{"formula": "La2Ir3CoSi4", "sg": "P-4m2", "case": "zirconium at the lanthanum position, on 1 of 6 sublattice sites", "xc": "r²SCAN+rVV10", "remark": "doubtful: it includes the strain energy of another functional's geometry", "substitution energy [eV]": 0.61}
{"formula": "MoN", "sg": "P3m1", "case": "bismuth at the molybdenum position, on 1 of 18 sublattice sites", "xc": "DFT (LDA)", "remark": "doubtful: it includes the strain energy of another functional's geometry", "substitution energy [eV]": 5.67}
{"formula": "chalcopyrite CuAlS2", "case": "platinum at the aluminum position, on 1 of 8 sublattice sites", "xc": "vdW-DF-cx", "remark": "doubtful: it includes the strain energy of another functional's geometry", "substitution energy [eV]": 3.78}
{"formula": "TaNb2N3", "sg": "P-3m1", "case": "bismuth at the niobium position (site 1 of 2), on 1 of 16 sublattice sites", "xc": "PET-OMat-S (machine-learned potential)", "substitution energy [eV]": 6.04}
{"formula": "Sb2AsS2", "sg": "C2/m", "case": "iron at the antimony position (3-fold site), on 1 of 12 sublattice sites", "xc": "MACE-MPA-0+D3(BJ) (machine-learned potential)", "substitution energy [eV]": 1.24}
{"formula": "AuCuIn", "sg": "I4mm", "case": "zinc at the copper position, on 1 of 9 sublattice sites", "xc": "DFT-PBEsol", "substitution energy [eV]": -0.10}
{"formula": "wolframite InTaO4", "sg": "P2/c", "case": "niobium at the indium position, on 1 of 4 sublattice sites", "xc": "DFT-r2SCAN", "substitution energy [eV]": -0.76}
{"formula": "Yb2SnGe2", "sg": "P4/mbm", "case": "aluminum at the germanium position, on 1 of 12 sublattice sites", "xc": "DFT-PBEsol", "substitution energy [eV]": 0.66}
{"formula": "Mg3Zn4S2Se5", "sg": "R3m", "case": "Sb substituting for S (next to 4 Zn), 1 in 6", "xc": "DFT (LDA)", "remark": "doubtful: it includes the strain energy of another functional's geometry", "substitution energy [eV]": 3.13}
{"formula": "enargite-type Cu3PS4", "case": "manganese at the copper position (site 1 of 2), on 1 of 12 sublattice sites", "xc": "mBEEF", "remark": "doubtful: it includes the strain energy of another functional's geometry", "substitution energy [eV]": 0.17}
{"formula": "Hf10VSnSb4", "sg": "C2", "case": "bismuth at the antimony position, on 1 of 8 sublattice sites", "xc": "DFT-PBEsol", "substitution energy [eV]": 0.94}
{"formula": "CuAlTe2", "sg": "I-42d", "case": "Re substituting for Al, 1 in 8", "xc": "DFT (LDA)", "remark": "doubtful: it includes the strain energy of another functional's geometry", "substitution energy [eV]": 4.02}